DFT (r2SCAN) predicts that monoclinic La₅Ir₂O₁₂(112̄) surface (C2/m) (top layer O, then IrO₄) has a moment within spheres of topmost atoms (Ir) of 0.70 μB.
r²SCAN with HSE06 band edges predicts that Be on Si's site in Ag2BeSiS4 (I-4) (remark: further charges may be stable) has a unpaired electrons (charge +1) of 1, a unpaired electrons (charge -1) of 1 and a unpaired electrons (charge -2) of 0.00.
DD-RSH-CAM predicts that the S vacancy in monoclinic YIn₃S₆ (P2₁/m) (2e (0.1, 0.25, 0.45)) (remark: further charges may be stable) has a transition level above valence band (+2/0) of 1.43 eV and a transition level below conduction band (+2/0) of 0.73 eV.
hybrid DFT (HSE06) predicts that a N-on-O substitution in powellite (calcium molybdate) (remark: further charges may be stable) has a zero phonon line (electron capture at charge 0) of 2.86 eV, a relaxation energy (electron capture at charge 0) of 1.17 eV, a mean phonon energy (electron capture at charge 0) of 78 meV, a lower bound on the Huang Rhys factor (electron capture at charge 0) of 15.0, a classical barrier to nonradiative capture (electron capture at charge 0) of 0.61 eV and an emission peak if radiative (electron capture at charge 0) of 1.69 eV.
hybrid DFT (HSE06) gives a Eu-on-Ba substitution in orthorhombic BaAl₄O₇ (Pnma) a transition level above valence band (+1/0) of 2.31 eV and a transition level below conduction band (+1/0) of 3.73 eV.
DFT (r2SCAN) gives dilute-limit Pt incorporation in monoclinic Ti₃Se₄ (C2/m) (remark: it replaces Se) a heat of solution at saturation of 1.29 eV and a change of volume of -4.3 Å³ per solute atom.
r²SCAN with HSE06 band edges gives Be on B's site in Ca3SbBO3 (P63/mmc) (remark: further charges may be stable) a unpaired electrons (charge 0) of 1 and a unpaired electrons (charge -1) of 0.00.
hybrid DFT (HSE06) predicts that Mg on In's site next to interstitial H in zinc-blende InP (F-43m) has a binding energy (positive if they attract) (Mg_In(-1) + H_i(+1) → Mg_In–H_i(0)) of 0.67 eV.
DFT (r2SCAN) predicts that Hf on Zr's site next to a vacancy of Zr in monoclinic ZrO2 (P21/c) (remark: the host may rearrange around Hf_Zr–v_Zr(0); the host may rearrange around Hf_Zr–v_Zr(-1); Hf_Zr–v_Zr can rearrange into a lower defect) has a transition level above valence band (0/-1) of 1.12 eV.
PBE0 gives Ca on Hf's site next to N on O's site in monoclinic HfO2 (P21/c) (remark: the host may rearrange around Ca_Hf–N_O(+4); Ca_Hf–N_O(+4) may not be converged) a transition level above valence band (+4/+3) of 1.08 eV.
DFT (r2SCAN) gives the (100) surface of YNiC2 (Amm2) (ending in half a plane of Y over NiC2) a work function of 3.15 eV.
hybrid DFT (HSE06) predicts that trigonal TeSe₂ (P3̄m1) has a calculated layer band gap of 0.90 eV.
hybrid DFT (HSE06) predicts that β-magnesium orthosilicate(001) surface (top layer a half-occupied layer of Mg₄O₄, then 2 O, from the bulk band edges) has an electron affinity of 1.53 eV.
DFT (r2SCAN) gives rhombohedral AgZnAl₂(0001) surface (R3̄m) (top layer Zn, then Al) a work function of 4.44 eV.
r²SCAN with HSE06 band edges predicts that the C vacancy in monoclinic Ho₂Si₄CN₆ (P2₁/c) (remark: further charges may be stable; 4f levels left out) has a transition level above valence band (+4/+2) of 0.36 eV, a transition level below conduction band (+4/+2) of 4.07 eV, a transition level above valence band (+2/+1) of 2.29 eV, a transition level below conduction band (+2/+1) of 2.13 eV, a transition level above valence band (+1/0) of 2.31 eV and a transition level below conduction band (+1/0) of 2.11 eV.
DFT (r2SCAN) predicts that tetragonal Ta₆MoPt(101) surface (I4/mmm) (top layer a half-occupied layer of Pt, then Ta) has an outer atoms move out from slab middle (Pt) of -0.29 Å.